{"formula": "monoclinic hafnia", "sg": "No. 14", "case": "complex formed by Sn replacing Hf and Mg replacing Hf (Sn_Hf–Mg_Hf), charge -1, spin 1/2, about C1 symmetry, nucleus: Mg with 6 O at 2.01 to 2.25 Å, part of the defect, 2.17 Å from the atom with the most spin", "xc": "PBEsol on HSE06 geometries", "remark": "this charge is never the stable one; the isotropic part lacks core polarization", "A_iso(²⁵Mg) [MHz]": 1.97, "axial component b of the ²⁵Mg hyperfine tensor (A_∥ = A_iso + 2b) [MHz]": -0.16}
{"formula": "wurtzite aluminum nitride", "case": "complex formed by an Al vacancy and Mg replacing Al (V_Al–Mg_Al), charge 0, spin 1, about Cs symmetry, nucleus: Mg with 4 N at 2.01 to 2.06 Å, part of the defect, 3.11 Å from the atom with the most spin", "xc": "DD-PBE0 on HSE06 geometries", "remark": "the ground state is unsure; may be spin-contaminated; the isotropic part lacks core polarization", "A_iso(²⁵Mg) [MHz]": -1.77, "axial component b of the ²⁵Mg hyperfine tensor (A_∥ = A_iso + 2b) [MHz]": 0.24}
{"formula": "magnesium oxide", "sg": "No. 225", "case": "Pd replacing Mg (Pd_Mg), charge 0, spin 1, about Oh symmetry, nucleus: Mg with 6 O at 2.04 to 2.11 Å, 4.24 Å from the atom with the most spin, mean of 6 alike", "xc": "HSE06", "remark": "the isotropic part lacks core polarization", "A_iso(²⁵Mg) [MHz]": -1.75, "axial component b of the ²⁵Mg hyperfine tensor (A_∥ = A_iso + 2b) [MHz]": -0.24}
{"formula": "h-boron nitride", "sg": "No. 194", "case": "complex formed by Mg replacing B and C replacing B (Mg_B–C_B), at the measured lattice, charge -1, spin 1/2, about C1 symmetry, nucleus: Mg with 4 N at 1.88 to 2.23 Å, part of the defect, 2.75 Å from the atom with the most spin", "xc": "HSE06", "remark": "this charge is never the stable one; the isotropic part lacks core polarization", "A_iso(²⁵Mg) [MHz]": -6.30, "axial component b of the ²⁵Mg hyperfine tensor (A_∥ = A_iso + 2b) [MHz]": -0.62}